Simulation summary

LuZrF7 [P21] was studied in DFT (r2SCAN), where its quadrupole coupling size (Zr) equals 10.2 MHz and its highest NQR line (Zr) equals 2.72 MHz.
Within r2SCAN+rVV10, Tl₂PbTcBr₈ [P2/m, no. 10] is found to have a quadrupole coupling size (Tc) of 14.3 MHz and a highest NQR line (Tc) of 2.39 MHz.
Within DFT (r2SCAN), La₃ONSe₂ [C2/m, no. 12] is found to have a quadrupole coupling size (N) of 0.639 MHz and a highest NQR line (N) of 0.499 MHz.
Within DFT (r2SCAN), η-Nb3Fe3N [Fd-3m] is found to have a quadrupole coupling size (N) of 0.168 MHz and a highest NQR line (N) of 0.126 MHz.
Within r2SCAN+rVV10, C20H18F8I2N4O2 [P-1] is found to have a quadrupole coupling size (I) of 2103 MHz and a highest NQR line (I) of 631 MHz.
KTcF₈ [P4/nmm, no. 129] was studied in DFT (r2SCAN), where its quadrupole coupling size (Tc) equals 31.7 MHz and its highest NQR line (Tc) equals 5.28 MHz.
CoRuIr [Cmcm, no. 63] was studied in DFT (r2SCAN), where its quadrupole coupling size (Ru) equals 15.9 MHz and its highest NQR line (Ru) equals 4.40 MHz.
Within DFT (r2SCAN), TaNb2W [P4/mmm] is found to have a quadrupole coupling size (Nb) of 24.8 MHz, a highest NQR line (Nb) of 3.83 MHz, a field gradient Vzz (W) of 1.10 ×10²¹ V/m² and a field gradient's asymmetry (W) of 0.00.
BaZrO₃ [Imma, no. 74] was studied in DFT (r2SCAN), where its quadrupole coupling size (Zr) equals 0.135 MHz and its highest NQR line (Zr) equals 0.038 MHz.
Within DFT (r2SCAN), VNi2Al5 [I4/mmm] is found to have a quadrupole coupling size (Ni) of 7.00 MHz and a highest NQR line (Ni) of 3.50 MHz.
Within r2SCAN+rVV10, C12H9BrClN3O4 [P-1] is found to have a quadrupole coupling size (Cl) of 70.6 MHz and a highest NQR line (Cl) of 35.4 MHz.
Rb₂RuBr₂F₄ [P-1, no. 2] was studied in DFT (r2SCAN), where its quadrupole coupling size (Ru) equals 204 MHz, its highest NQR line (Ru) equals 60.5 MHz, its field gradient Vzz (Br) equals 36.0 ×10²¹ V/m², its field gradient's asymmetry (Br) equals 0.20, its quadrupole coupling size (Br) equals 269 MHz and its highest NQR line (Br) equals 135 MHz.
NaLaMgPoO₆ [P2₁/m, no. 11] was studied in DFT (r2SCAN), where its quadrupole coupling size (La) equals 64.0 MHz, its highest NQR line (La) equals 13.6 MHz, its field gradient Vzz (Mg) equals -0.198 ×10²¹ V/m², its field gradient's asymmetry (Mg) equals 0.44, its quadrupole coupling size (Mg) equals 0.952 MHz and its highest NQR line (Mg) equals 0.276 MHz.
MgS₂O₆·6H₂O [P-1, no. 2] was studied in r2SCAN+rVV10, where its quadrupole coupling size (S) equals 1.08 MHz and its highest NQR line (S) equals 0.554 MHz.
EuPdSb [Pnma, no. 62] was studied in DFT (r2SCAN), where its quadrupole coupling size (Pd) equals 59.2 MHz, its highest NQR line (Pd) equals 17.2 MHz, its field gradient Vzz (Sb) equals 9.18 ×10²¹ V/m², its field gradient's asymmetry (Sb) equals 0.37, its quadrupole coupling size (Sb) equals 121 MHz and its highest NQR line (Sb) equals 35.2 MHz.
Within DFT (r2SCAN), HfNiSi₃ [Cmmm, no. 65] is found to have a quadrupole coupling size (Ni) of 5.01 MHz and a highest NQR line (Ni) of 2.52 MHz.
Within DFT (r2SCAN), MgHfZr₂ [P4/mmm, no. 123] is found to have a quadrupole coupling size (Hf) of 134 MHz, a highest NQR line (Hf) of 28.8 MHz and a field gradient Vzz (Zr) of -0.02 ×10²¹ V/m².
C₁₉H₁₄ClCuN₃O [P-1, no. 2] was studied in r2SCAN+rVV10, where its quadrupole coupling size (O) equals 6.98 MHz, its highest NQR line (O) equals 1.93 MHz, its field gradient Vzz (Cl) equals 9.63 ×10²¹ V/m², its field gradient's asymmetry (Cl) equals 0.91, its quadrupole coupling size (Cl) equals 19.0 MHz and its highest NQR line (Cl) equals 10.8 MHz.
Sr₂CaPd₄Bi₃ [P-4m2, no. 115] was studied in r2SCAN+rVV10, where its quadrupole coupling size (Ca) equals 2.95 MHz and its highest NQR line (Ca) equals 0.632 MHz.
Within r2SCAN+U, LaMn₂AmO₆ [Pmc2₁, no. 26] is found to have a quadrupole coupling size (Mn) of 5.97 MHz and a highest NQR line (Mn) of 1.76 MHz.
Within DFT (r2SCAN), V₂Co₂Pt [P4/mbm, no. 127] is found to have a quadrupole coupling size (Co) of 53.8 MHz and a highest NQR line (Co) of 11.4 MHz.
Within r2SCAN+rVV10, Cs₂TaCl₆ [Fm-3m, no. 225] is found to have a quadrupole coupling size (Ta) of 2096 MHz, a highest NQR line (Ta) of 449 MHz, a field gradient Vzz (Cl) of 7.62 ×10²¹ V/m², a field gradient's asymmetry (Cl) of 0.39, a quadrupole coupling size (Cl) of 15.0 MHz and a highest NQR line (Cl) of 7.71 MHz.
Within DFT (r2SCAN), GaCr₂V₂S₈ [Imm2, no. 44] is found to have a quadrupole coupling size (Cr) of 5.05 MHz, a highest NQR line (Cr) of 2.60 MHz, a field gradient Vzz (V) of 0.97 ×10²¹ V/m², a field gradient's asymmetry (V) of 0.36, a quadrupole coupling size (V) of 1.21 MHz and a highest NQR line (V) of 0.257 MHz.
Cs₂CrRhS₄ [C2/c, no. 15] was studied in r2SCAN+rVV10, where its quadrupole coupling size (Cr) equals 20.0 MHz, its highest NQR line (Cr) equals 10.7 MHz, its field gradient Vzz (Rh) equals 10.8 ×10²¹ V/m² and its field gradient's asymmetry (Rh) equals 0.72.